Simulation summary

Compound	Method	Remark	Result
hexagonal Ru (10-10)/tetragonal MgF2 (110) junction, fit 2	r2SCAN+rVV10	this method failed a lab check: work of separation	ideal work of separation (W_sep) 0.788 J m-2
rhombohedral Bi2Te2Se (0001)/rhombohedral Bi2Se3 (0001) junction	r2SCAN+rVV10	-	ideal work of separation (W_sep) 0.305 J m-2; minimum interfacial distance 3.77 Å; interface dipole (ID) -0.159 eV
fcc Cu (111)/orthorhombic NbB (001) junction	r2SCAN+rVV10	-	ideal work of separation (W_sep) 3.55 J m-2; minimum interfacial distance 2.10 Å; work function difference (Cu minus NbB) 1.48 eV
cubic YSb (100)/chalcopyrite CuInTe2 (001) junction	r2SCAN+rVV10	this method failed a lab check: work of separation	ideal work of separation (W_sep) 0.715 J m-2
cubic KBr (100)/cubic YNiBi (100) junction	r2SCAN+rVV10	-	ideal work of separation (W_sep) 0.689 J m-2; minimum interfacial distance 2.75 Å; interface dipole (ID) -2.23 eV
P63/mmc Tm(0001) on Ia-3 Y2O3(110)	r2SCAN+rVV10	this method failed a lab check: work of separation	ideal work of separation (W_sep) 1.91 J m-2
cubic CaS (100)/orthorhombic LaAsTe (001) junction	r2SCAN+rVV10	-	ideal work of separation (W_sep) 0.797 J m-2; minimum interfacial distance 2.96 Å; interface dipole (ID) -0.798 eV
cubic KCl (110)/tetragonal InGaSb2 (112) [zincblende (110)] junction, fit 3	r2SCAN+rVV10	-	ideal work of separation (W_sep) 0.462 J m-2; minimum interfacial distance 2.61 Å; interface dipole (ID) -1.69 eV
fcc Cu (100)/cubic FeNi3 (100) junction, fit 2	r2SCAN+rVV10	-	ideal work of separation (W_sep) 4.81 J m-2; minimum interfacial distance 2.50 Å; work function difference (Cu minus FeNi3) -0.184 eV
face-centered cubic Al (110)/orthorhombic perovskite NdScO3 (100) junction	r2SCAN+rVV10	this method failed a lab check: work of separation	ideal work of separation (W_sep) 1.72 J m-2
Fm-3m Ag(100) on Fm-3m ZrC(100), fit 2	r2SCAN+rVV10	-	ideal work of separation (W_sep) 1.59 J m-2; minimum interfacial distance 2.31 Å; work function difference (Ag minus ZrC) 0.182 eV
Fm-3m KF(100) on P63mc GaN(10-10), fit 2	r2SCAN+rVV10	-	ideal work of separation (W_sep) 0.625 J m-2; minimum interfacial distance 2.00 Å; interface dipole (ID) -2.92 eV
hexagonal Ti (0001)/orthorhombic PbBr2 (001) junction	r2SCAN+rVV10	this method failed a lab check: work of separation	ideal work of separation (W_sep) 1.85 J m-2
P63/mmc Hf(10-10) on F-43m BN(100), fit 2	r2SCAN+rVV10	this method failed a lab check: work of separation	ideal work of separation (W_sep) 4.65 J m-2
Fm-3m Au(111) on P63/mmc Na3P(10-10)	r2SCAN+rVV10	this method failed a lab check: work of separation	ideal work of separation (W_sep) 0.878 J m-2
hexagonal La (0001)/CaFe2O4-type SrY2O4 (101) junction	r2SCAN+rVV10	this method failed a lab check: work of separation	ideal work of separation (W_sep) 1.19 J m-2